rhombohedral Ge4SF6 in R3, no. 146, at 4.5 GPa | rVV10 | calculated band gap 2.63 eV
cubic ZrSnNi4 in F-43m, no. 216, at 2.5 GPa | HSE12s | calculated band gap 0.00 eV